DFT results

Task: estimate the PBEsol result for the (10-10) face of hexagonal MgTe [P63mc, #186] (thickness t = 7.9 Å).
Answer: surface energy γ 0.36 J/m^2